r²SCAN+rVV10 run on a-Y₃₁.₆Al₆.₄La₂O₆₀ (remark: a learned potential made the glass) finished: κ_min (Cahill-Pohl, 300 K) = 0.96 W/mK, high-temperature limit of the Cahill-Pohl minimum thermal conductivity = 1.1 W/mK, longitudinal sound velocity = 5.63 km s⁻¹, transverse speed of sound = 2.91 km s⁻¹
r²SCAN+rVV10 run on a-Al–Zr–La–O–N (18.8 at.% Al, 12.1 at.% Zr, 8.2 at.% La, 52.9 at.% O and 7.9 at.% N) (remark: a learned potential made the glass) finished: κ_min (Cahill-Pohl, 300 K) = 1.1 W/mK, high-temperature limit of the Cahill-Pohl minimum thermal conductivity = 1.2 W/mK, longitudinal sound velocity = 6.00 km s⁻¹, transverse speed of sound = 3.09 km s⁻¹
r²SCAN+rVV10 run on a-Sn₁₉.₂In₁₇O₆₃.₈ (remark: a learned potential made the glass) finished: κ_min (Cahill-Pohl, 300 K) = 0.94 W/mK, high-temperature limit of the Cahill-Pohl minimum thermal conductivity = 1.1 W/mK, longitudinal sound velocity = 5.14 km s⁻¹, transverse speed of sound = 2.66 km s⁻¹
r²SCAN+rVV10 run on amorphous B45N40H10C5 at 2.497 g/cm³ (remark: a learned potential made the glass) finished: κ_min (Cahill-Pohl, 300 K) = 1.9 W/mK, high-temperature limit of the Cahill-Pohl minimum thermal conductivity = 3.6 W/mK, longitudinal sound velocity = 11.5 km s⁻¹, transverse speed of sound = 6.66 km s⁻¹
r²SCAN+rVV10 run on amorphous Hf74Ge26 oxide (remark: a learned potential made the glass) finished: κ_min (Cahill-Pohl, 300 K) = 0.91 W/mK, high-temperature limit of the Cahill-Pohl minimum thermal conductivity = 1.0 W/mK, longitudinal sound velocity = 4.65 km s⁻¹, transverse speed of sound = 2.52 km s⁻¹
r²SCAN+rVV10 run on a-Hf–La–Si–Ba–O–N (21.6 at.% Hf, 10.4 at.% La, 3 at.% Si, 2.2 at.% Ba, 53.9 at.% O and 8.8 at.% N) (remark: a learned potential made the glass) finished: κ_min (Cahill-Pohl, 300 K) = 0.78 W/mK, high-temperature limit of the Cahill-Pohl minimum thermal conductivity = 0.85 W/mK, longitudinal sound velocity = 4.50 km s⁻¹, transverse speed of sound = 2.28 km s⁻¹
r²SCAN+rVV10 run on a-BC (atomic ratio B:C = 15:85, density 3.274 g/cm³) (remark: a learned potential made the glass; the glass is under strong stress) finished: κ_min (Cahill-Pohl, 300 K) = 1.8 W/mK, high-temperature limit of the Cahill-Pohl minimum thermal conductivity = 6.1 W/mK, longitudinal sound velocity = 16.2 km s⁻¹, transverse speed of sound = 9.91 km s⁻¹
r²SCAN+rVV10 run on a-BC:H (25 at.% B, 48 at.% C and 27 at.% H, density 2.213 g/cm³) (remark: a learned potential made the glass; the glass is under strong stress) finished: κ_min (Cahill-Pohl, 300 K) = 2.0 W/mK, high-temperature limit of the Cahill-Pohl minimum thermal conductivity = 3.9 W/mK, longitudinal sound velocity = 11.6 km s⁻¹, transverse speed of sound = 6.54 km s⁻¹